Computed values

1. alpha-Ga2O3 (space group R-3c): HSE06@PBE calculated VBM–CBM gap 3.97 eV [expt.: band gap 5.1 eV (α, corundum)]
2. HgZnSeTe (space group R3m), +1.2% biaxial strain in the (0001) plane: PET-OMAD-S+D3(BJ) (machine-learned potential) V/N 27.7 Å³/atom
3. WVS2Se2 (space group P-6m2): revPBE electronic density of states near the Fermi level (within about 0.2 eV) 0.259 states/eV per atom, spin polarization near E_F -4.68 %, max. atomic spin moment m_s 0.679 μB
4. tetragonal Pt2Si, ε_biax = -0.5% in the (001) plane: DFT-PBE calculated VBM–CBM gap 0.00 eV